Simulation summary

Ag₂S₈U₃ (space group #12) by r2SCAN+rVV10 → Bader partial charge averaged over Ag sites 0.52 e, Bader partial charge averaged over U sites 2.14 e, Bader partial charge averaged over S sites -0.93 e
CoEuO₃ (space group #62) by r2SCAN+U → Bader partial charge averaged over Eu sites 2.08 e, Bader partial charge averaged over Co sites 1.55 e, Bader partial charge averaged over O sites -1.21 e
C37H28O4 (space group I-4) by r2SCAN+rVV10 → Bader partial charge averaged over C sites 0.08 e, Bader partial charge averaged over H sites 0.07 e
Al₃Fe₂Mn (space group #47) by DFT (r2SCAN) → Bader partial charge averaged over Mn sites -0.52 e, Bader partial charge averaged over Fe sites -0.93 e, Bader partial charge averaged over Al sites 0.79 e
Na5Ce3S8 (space group R-3m) by DFT (r2SCAN) → Bader partial charge averaged over Na sites 0.87 e, Bader partial charge averaged over Ce sites 1.96 e, Bader partial charge averaged over S sites -1.28 e
ScY (space group #51) by DFT (r2SCAN) → Bader partial charge averaged over Sc sites -0.52 e
Li2ScTiS4 (space group P2/m) by DFT (r2SCAN) → Bader partial charge averaged over Li sites 0.91 e, Bader partial charge averaged over Sc sites 1.85 e, Bader partial charge averaged over Ti sites 1.74 e, Bader partial charge averaged over S sites -1.35 e
Ti₄Zr₃ (space group #176) by DFT (r2SCAN) → Bader partial charge averaged over Ti sites 0.28 e
Ce₄O₄S₄Ti (space group #12) by DFT (r2SCAN) → Bader partial charge averaged over Ce sites 2.07 e, Bader partial charge averaged over Ti sites 1.95 e, Bader partial charge averaged over O sites -1.29 e, Bader partial charge averaged over S sites -1.26 e
Na₂Sc₂Te₆U (space group #12) by r2SCAN+rVV10 → Bader partial charge averaged over Na sites 0.85 e, Bader partial charge averaged over Sc sites 1.71 e, Bader partial charge averaged over U sites 1.79 e, Bader partial charge averaged over Te sites -1.15 e
Y2CoZn16 (space group R3m) by DFT (r2SCAN) → Bader partial charge averaged over Y sites 1.63 e, Bader partial charge averaged over Co sites -0.16 e, Bader partial charge averaged over Zn sites -0.19 e
Tl3Ce2USe6 (space group C2/m) by r2SCAN+rVV10 → Bader partial charge averaged over Tl sites 0.56 e, Bader partial charge averaged over Ce sites 1.77 e, Bader partial charge averaged over U sites 1.85 e, Bader partial charge averaged over Se sites -1.18 e
F₆MnPd (space group #148) by r2SCAN+U → Bader partial charge averaged over Mn sites 2.26 e, Bader partial charge averaged over Pd sites 1.45 e, Bader partial charge averaged over F sites -0.62 e
ordered Ba₂.₅Ca₀.₅Ga₂ (space group #12) by DFT (r2SCAN) → Bader partial charge averaged over Ba sites 0.90 e, Bader partial charge averaged over Ca sites 1.24 e, Bader partial charge averaged over Ga sites -1.34 e
BY (space group #123) by DFT (r2SCAN) → Bader partial charge averaged over Y sites 1.11 e, Bader partial charge averaged over B sites -1.10 e
LaLiN₄Pu₂ (space group #63) by DFT (r2SCAN) → Bader partial charge averaged over Li sites 0.84 e, Bader partial charge averaged over La sites 1.87 e, Bader partial charge averaged over Pu sites 1.97 e, Bader partial charge averaged over N sites -1.66 e